murdochite-type Ni6MnO8 was studied in r²SCAN+U with the gap of HSE06, with independent particles, where its imaginary refractive index k of the film at 365 nm equals 0.00 and its thin-film refractive index (n) at λ = 365 nm equals 2.56.
Within r²SCAN, with independent particles, Sc6Ga2N (Fm-3m, no. 225) is found to have an imaginary refractive index k of the film at 365 nm of 1.89 and a thin-film refractive index (n) at λ = 365 nm of 1.87.
Within r²SCAN+U with the gap of HSE06, with independent particles, MnFe3O5 (Cmcm, no. 63) is found to have an imaginary refractive index k of the film at 365 nm of 0.58 and a thin-film refractive index (n) at λ = 365 nm of 2.79.
LaFeGe3 (I4mm) was studied in r²SCAN, with independent particles, where its imaginary refractive index k of the film at 365 nm equals 2.77 and its thin-film refractive index (n) at λ = 365 nm equals 2.90.
Within r²SCAN, with independent particles, MnGaAl2 (I4/mmm) is found to have an imaginary refractive index k of the film at 365 nm of 3.68 and a thin-film refractive index (n) at λ = 365 nm of 2.81.
Ca3IrO6 (P21/c) was studied in r²SCAN with the gap of HSE06, with independent particles, where its imaginary refractive index k of the film at 365 nm equals 0.77 and its thin-film refractive index (n) at λ = 365 nm equals 2.83.
Within r²SCAN, with independent particles, Ta6Co16Si7 G phase is found to have an imaginary refractive index k of the film at 365 nm of 2.93 and a thin-film refractive index (n) at λ = 365 nm of 2.41.
Nd7Pt3 (P63mc, no. 186) was studied in r²SCAN, with independent particles, where its imaginary refractive index k of the film at 365 nm equals 2.00 and its thin-film refractive index (n) at λ = 365 nm equals 2.03.
Within r²SCAN, with independent particles, Mg2MnPd6 (P42/mnm, no. 136) is found to have an imaginary refractive index k of the film at 365 nm of 2.57 and a thin-film refractive index (n) at λ = 365 nm of 1.82.
Within r²SCAN+rVV10, with independent particles, YHg2Te (Cmcm) is found to have an imaginary refractive index k of the film at 365 nm of 2.85 and a thin-film refractive index (n) at λ = 365 nm of 2.36.
CaMo2O4 (Fd-3m, no. 227) was studied in r²SCAN+U with the gap of HSE06, with independent particles, where its imaginary refractive index k of the film at 365 nm equals 0.03 and its thin-film refractive index (n) at λ = 365 nm equals 2.42.
Within r²SCAN, with independent particles, Ca3Rh4Ge4 (I-43m, no. 217) is found to have an imaginary refractive index k of the film at 365 nm of 1.82 and a thin-film refractive index (n) at λ = 365 nm of 2.08.
Hf2TiCo2Si3 (Cmcm, no. 63) was studied in r²SCAN, with independent particles, where its imaginary refractive index k of the film at 365 nm equals 2.25 and its thin-film refractive index (n) at λ = 365 nm equals 2.73.
Within r²SCAN, with independent particles, Tm4NiIn (F-43m) is found to have an imaginary refractive index k of the film at 365 nm of 2.59 and a thin-film refractive index (n) at λ = 365 nm of 1.76.
CsNiI3 (P63/mmc, no. 194) was studied in r²SCAN with the gap of HSE06, with independent particles, where its imaginary refractive index k of the film at 365 nm equals 0.64 and its thin-film refractive index (n) at λ = 365 nm equals 2.13.
SrAgGe2 (Cmcm, no. 63) was studied in r²SCAN, with independent particles, where its imaginary refractive index k of the film at 365 nm equals 2.36 and its thin-film refractive index (n) at λ = 365 nm equals 2.28.
Ba2CuGa (R3m, no. 160) was studied in r²SCAN, with independent particles, where its imaginary refractive index k of the film at 365 nm equals 1.47 and its thin-film refractive index (n) at λ = 365 nm equals 1.65.
Hf2Zr3N4 (P-3m1, no. 164) was studied in r²SCAN, with independent particles, where its imaginary refractive index k of the film at 365 nm equals 1.48 and its thin-film refractive index (n) at λ = 365 nm equals 1.68.
Within r²SCAN+rVV10 with the gap of HSE06, with independent particles, In3GaSb4 (I-42m, no. 121) is found to have an imaginary refractive index k of the film at 365 nm of 1.84 and a thin-film refractive index (n) at λ = 365 nm of 3.91.
Within r²SCAN, with independent particles, Sc6CN2 (C2/m, no. 12) is found to have an imaginary refractive index k of the film at 365 nm of 1.33 and a thin-film refractive index (n) at λ = 365 nm of 2.25.
La2FeRhSi2 (P-4m2, no. 115) was studied in r²SCAN, with independent particles, where its imaginary refractive index k of the film at 365 nm equals 2.11 and its thin-film refractive index (n) at λ = 365 nm equals 2.36.
Within r²SCAN, with independent particles, D022 TaAl3 is found to have an imaginary refractive index k of the film at 365 nm of 3.90 and a thin-film refractive index (n) at λ = 365 nm of 3.51.
Within r²SCAN, with independent particles, Pd4Ag3 (R-3m) is found to have an imaginary refractive index k of the film at 365 nm of 2.51 and a thin-film refractive index (n) at λ = 365 nm of 1.65.
La2Si3O9 (P63/m, no. 176) was studied in r²SCAN with the gap of HSE06, with independent particles, where its imaginary refractive index k of the film at 365 nm equals 0.00 and its thin-film refractive index (n) at λ = 365 nm equals 1.73.
Within r²SCAN, with independent particles, YCu4Si2 (Cmmm, no. 65) is found to have an imaginary refractive index k of the film at 365 nm of 2.39 and a thin-film refractive index (n) at λ = 365 nm of 2.35.
Mn3Fe (P4/mmm, no. 123) was studied in r²SCAN, with independent particles, where its imaginary refractive index k of the film at 365 nm equals 3.31 and its thin-film refractive index (n) at λ = 365 nm equals 2.47.
Within r²SCAN+rVV10, with independent particles, Sc2SbTe (P63/mmc, no. 194) is found to have an imaginary refractive index k of the film at 365 nm of 1.78 and a thin-film refractive index (n) at λ = 365 nm of 2.85.
Within r²SCAN, with independent particles, Er2ZnGe4 (Amm2, no. 38) is found to have an imaginary refractive index k of the film at 365 nm of 3.09 and a thin-film refractive index (n) at λ = 365 nm of 2.68.
Within r²SCAN+U with the gap of HSE06, with independent particles, V2O3 (C2/c, no. 15) is found to have an imaginary refractive index k of the film at 365 nm of 0.66 and a thin-film refractive index (n) at λ = 365 nm of 2.41.
Sc2Pd3Si2 (Pbam, no. 55) was studied in r²SCAN, with independent particles, where its imaginary refractive index k of the film at 365 nm equals 2.38 and its thin-film refractive index (n) at λ = 365 nm equals 2.58.
Sc6ZnTe2 (P-62m, no. 189) was studied in r²SCAN, with independent particles, where its imaginary refractive index k of the film at 365 nm equals 1.86 and its thin-film refractive index (n) at λ = 365 nm equals 2.16.
Within r²SCAN, with independent particles, HfCoGe (Pnma) is found to have an imaginary refractive index k of the film at 365 nm of 2.16 and a thin-film refractive index (n) at λ = 365 nm of 2.98.